{"compound": "MgCr2O4", "space_group": "Fd-3m", "method": "DFT-r2SCAN", "formation energy [eV per atom]": -2.64, "expt.": "formation enthalpy = -1777.8 kJ/mol (spinel, 298 K)"}
{"compound": "BaRhAs", "space_group": "P213", "method": "r2SCAN+rVV10", "magnetic moment [μB per atom]": 0.00}
{"compound": "LiAsO3", "space_group": "R3c", "method": "DFT-r2SCAN", "magnetic moment [μB per atom]": 0.00}
{"compound": "Pm15YSe8O48", "space_group": "P1", "method": "DFT-HSE06", "remark": "4f levels left out", "calculated band gap [eV]": 4.83}
{"compound": "SbTe", "space_group": "P-3m1", "method": "r2SCAN+D4", "density [g/cm³]": 6.34, "energy above competing phases [meV/atom]": 6, "states at Fermi level [per eV per atom]": 0.02}
{"compound": "cubic perovskite CsHgF3", "method": "r2SCAN+rVV10", "magnetic moment [μB per atom]": 0.00}
{"compound": "HfZr3N4", "space_group": "Pm-3m", "method": "DFT-r2SCAN", "bulk modulus [GPa]": 269}
{"compound": "CuCrHfSe4", "space_group": "Imma", "method": "DFT-HSE06", "calculated least direct gap [eV]": 0.73}
{"compound": "Cu2SnSe2S", "space_group": "Cmc21", "system": "point defect V_Cu^0", "method": "DFT-r2SCAN", "change of the net moment by a vacancy [μB]": 0.00}
{"compound": "LiVSiO4", "space_group": "Cmcm", "method": "r2SCAN+U", "largest atomic moment [μB]": 1.52, "magnetisation [T]": 0.00, "lead of parallel spins over the best other order [meV per magnetic atom]": -42}
{"compound": "Sc2Te", "space_group": "Pnma", "method": "DFT-r2SCAN", "volume [Å³ per atom]": 23.7}
{"compound": "Ag2HgGeSe3S", "space_group": "Pmn21", "method": "DFT-HSE06", "calculated least direct gap [eV]": 0.83, "calculated band gap with spin-orbit coupling [eV]": 0.80}
{"compound": "Ca5Ga6O14", "space_group": "Cmc21", "system": "interstitial H", "method": "r2SCAN, against HSE06's band edges", "defect's donor level, below the conduction-band bottom [eV]": 0.94, "defect's deepest level, from the nearer band edge [eV]": 0.94, "defect's acceptor level, above the valence-band top [eV]": 3.97, "formation energy of interstitial H⁺ at the valence-band top, from H2 gas [eV]": -2.50}
{"compound": "A15 Nb3Ir", "method": "DFT-r2SCAN", "formation energy [eV per atom]": -0.49}
{"compound": "V3S4", "space_group": "P63/m", "method": "DFT-r2SCAN", "share of the equilibrium shape on {0001} [%]": 4}
{"compound": "La2NpO6", "space_group": "C2/m", "method": "DFT-HSE06", "remark": "the magnetic order is undecided", "magnetic moment [μB per atom]": 0.11}
{"compound": "CsNa3Li12Ge4O16", "space_group": "I4/m", "method": "DFT-r2SCAN", "shear modulus [GPa]": 37, "Young's modulus [GPa]": 95}
{"compound": "Ga2GeTe", "space_group": "I-42d", "method": "an optimally tuned hybrid (PBE-based, with a spin-orbit correction)", "calculated excess of the least direct gap over the band gap, by the optimally tuned hybrid [eV]": 0.00}
{"compound": "TiCr5", "space_group": "Cmmm", "method": "DFT-r2SCAN", "formation energy [eV per atom]": 0.07}
{"compound": "KTlCO3", "space_group": "P-3m1", "method": "r2SCAN+rVV10", "calculated band gap [eV]": 2.27}
{"compound": "Pb7ZrSn8Te16", "space_group": "C2/m", "method": "DFT-HSE06", "calculated band gap [eV]": 0.00}
{"compound": "ZnAlAsS", "space_group": "Pmn21", "method": "DFT-HSE06", "magnetic moment [μB per atom]": 0.00}
{"compound": "α-CsSO2F", "space_group": "Pnma", "method": "r2SCAN+rVV10", "density-of-states mass of the electrons [mₑ]": 8.92, "density-of-states mass of the holes [mₑ]": 8.15, "electrons' least distance to the next band, among the states near their edge [eV]": 0.00, "electron mass in the lightest direction [mₑ]": 2.24, "electron mass in the heaviest direction [mₑ]": 11.67, "distance from the electrons' edge to the other spin's [eV]": 0.00}
{"compound": "TiGeTe6", "space_group": "C2/m", "system": "spin-restricted", "method": "r2SCAN+rVV10", "formation energy [eV per atom]": -0.34}